According to r²SCAN, an ordered alloy with Ca substituting for 1 of 16 Cu atoms in Cu (Fm-3m) (Cu15Ca, neutral, Im-3m symmetry) (remark: good to about 1 Å³) has a volume change per Ca atom (from the pure host) of 15.3 Å³.